| formula | space group | theory | energy separation between the two highest valence bands [eV] |
|---|---|---|---|
| AlNbCl8 | Cmcm | r2SCAN+rVV10 | 0.03 |
| cesium telluride | Pnma | r2SCAN+rVV10 | 0.00 |
| K2Zn(SO4)2·6H2O | P21/c | r²SCAN | 0.00 |
| cesium antimonide | P6_3/mmc | r2SCAN+rVV10 | 0.00 |
| CdO | P63/m | r²SCAN | 0.17 |
| Pd(NO3)2·2H2O | P2_1/c | r2SCAN+rVV10 | 0.00 |
| Fr2AuBr7 | I4/mmm | r2SCAN+rVV10 | 0.00 |
| Li2Sn3Br8 | C2/m | r2SCAN+rVV10 | 0.00 |